DFT results

We ran r2SCAN meta-GGA on As2Mn2Zn in Ibam and found that its shear modulus is 24 GPa and its Young's modulus is 63 GPa.
When NiSbV in I4/mmm is calculated with r2SCAN meta-GGA, the density is 8.21 g/cm³, the energy above competing phases is 12 meV/atom, the cohesive energy is 4.20 eV/atom and the states at Fermi level is 0.48 per eV per atom.
When AuBe in Cmcm is calculated with r2SCAN meta-GGA, the formation energy is -0.1 eV/atom.
We ran r2SCAN meta-GGA on O18Sr5V6 in Cmmm and found that its volume is 11 Å³/atom.
When the (110) surface of GaO6TaTi in P42nm is calculated with r2SCAN meta-GGA, the ionization potential is 7.9 eV.
When Gd2Ni2O5 in P21/c is calculated with r²SCAN+U (remark: the magnetic order is undecided), the magnetisation is 0.36 T and the lead of parallel spins over the best other order is -46 meV per magnetic atom.
We ran r2SCAN meta-GGA on Al2Co in P-3m1 and found that its shear modulus is 50 GPa and its Young's modulus is 134 GPa.
We ran r2SCAN meta-GGA on Fe3GaSn2 in P6/mmm and found that its formation energy is 0.0 eV/atom.
When BaMgTe2 in Fdd2 is calculated with HSE06 hybrid DFT, the computed least direct gap is 2.93 eV and the density is 4.55 g/cm³.
When BiScTe3 in C2/m is calculated with r²SCAN+rVV10, the volume is 33 Å³/atom.
We ran r2SCAN meta-GGA on Cr2N2Sc in R-3m and found that its magnetic moment is 0.0 μB/atom.
When AsTeO4Br in P21 is calculated with r²SCAN+rVV10, the density is 4.92 g/cm³, the energy above competing phases is 11 meV/atom and the cohesive energy is 3.70 eV/atom.
When HfPd6Ti in Fm-3m is calculated with r2SCAN meta-GGA (remark: the magnetic order is undecided), the magnetic moment is 0.0 μB/atom.
When AsIrO5 in Pnna is calculated with r²SCAN+rVV10, the formation energy is -1.0 eV/atom.
When the (100) surface of BaAgCuTiSe4 in I-4 is calculated with r2SCAN meta-GGA, the surface energy is 0.3 J/m2.
We ran r²SCAN+U on the (021) surface of NiO6RuSb in Cmmm (remark: may be polar) and found that its surface energy is 1.4 J/m2.
We ran r2SCAN meta-GGA on BiInO3 (bismuth indate) in R3c and found that its magnetic moment is 0.0 μB/atom.
When B3Fe3Mn in Pnma (j: 0.68, double counting: fixed, bands: pbesol, kelvin: 600) is calculated with PBEsol+DMFT at 600 K with J = 0.68 eV and a fixed double counting, paramagnetic, the paramagnet's gap by DMFT is 0.0 eV, the paramagnet's largest lasting local moment along one axis by DMFT is 1.66 μB and the largest instantaneous local moment along one axis by DMFT is 2.44 μB.
When As3BaLa3S in P4/nmm is calculated with r2SCAN meta-GGA, the magnetic moment is 0.0 μB/atom.
When Ni3O5V in R-3m is calculated with r²SCAN+U, the formation energy is -1.6 eV/atom.
We ran r²SCAN+U on CuFeO6Sc2 in Ibca and found that its formation energy is -2.5 eV/atom.
When Hf7Si in Im-3m is calculated with r2SCAN meta-GGA, the magnetic moment is 0.0 μB/atom.
We ran HSE06 hybrid DFT on Sr2MoO4 in I4/mmm and found that its largest atomic moment is 0.94 μB and its magnetisation is 0.00 T.
When Bi2MoO5 in P-1 is calculated with r²SCAN+rVV10, the volume is 18 Å³/atom.